First-principles data

Within r2SCAN+rVV10, the H-terminated Si(111) surface, one H atop each top Si atom, after Cl substitution of 0.9 H nm⁻² (cell area 1.15 nm²) (remark: from a provisional projection) is found to have an average ICOHP of the Cl-Si bonds for added Cl coordinated to 1 Si of -6.74 eV and an average covalent bond order ICOBI between Cl and Si for newly added Cl bonded to 1 Si of 0.86.
α-cristobalite SiO2(101) with a single-silanol density of 4.9 nm⁻², after 0.6 nm⁻² of OH were swapped for Cl (cell area 1.63 nm²) was studied in r2SCAN+rVV10 (remark: from a provisional projection), where its average ICOHP of the Cl-Si bonds for added Cl coordinated to 1 Si equals -7.87 eV and its average covalent bond order ICOBI between Cl and Si for newly added Cl bonded to 1 Si equals 0.86.